{"compound": "BN", "space_group": "Fmm2", "system": "-2% uniaxial strain along [001]", "method": "HSE06@PBE", "computed band gap E_g [eV]": 4.8, "expt.": "unstrained BN (hexagonal, P63/mmc): band gap 5.9 eV"}
{"compound": "MoSSe", "space_group": "P-3m1, #164", "method": "PBE+D3(BJ)", "lattice parameter a [Å]": 3.219, "lattice constant c [Å]": 12.45, "theoretical density [g/cm^3]": 6.150, "mean nearest-neighbor separation [Å]": 2.445}